CuCdAlTe3 (No. 8), (010) surface plane, film thickness 8.7 Å | r2SCAN meta-GGA | IP: 5.10 eV
BeZn3Se4 (No. 121), B on the Be site (B_Be), 1 out of 4 | HSE06 hybrid DFT (remark: doubtful: it includes the strain energy of another functional's geometry) | substitution energy: 4.08 eV
Ga5NP3As (No. 160), (11-20) surface plane, film thickness 7.5 Å | r2SCAN+D3(BJ) | computed band-gap energy: 1.53 eV
LuBiO3 (R3c), (11-20) surface, 11.8 Å film | HSE06 hybrid DFT | average nearest-neighbor distance: 2.128 Å | slab thickness between the outermost nuclei: 11.06 Å | closest atom–atom distance: 2.037 Å
HfNb3O6 (No. 148), Y on the Hf site (Y_Hf), 1 out of 4 | r2SCAN+D3(BJ)-ATM (remark: doubtful: the cell isn't fully relaxed) | substitution energy: 0.49 eV
CaBi2O4 (No. 12), (001) surface plane, film thickness 6.1 Å | WC | electron affinity χ: 3.21 eV
cubic double perovskite Ba2UZnO6, Sr on the Ba site (Sr_Ba), 1 out of 8 | HSE06 hybrid DFT | computed largest Eg near the Fermi energy: 3.717 eV | computed highest occupied to lowest unoccupied eigenvalue gap: 3.717 eV
Cs2GeF2Br3Cl (No. 42) | PET-MAD-S 1.6 (machine-learned potential) (remark: doubtful: the cell and its end members may not have kept one structure) | ΔH_mix relative to Cs2GeF2Cl4 (I4/mmm) and Cs2GeF2Br4 (I4/mmm): 2.413 meV atom⁻¹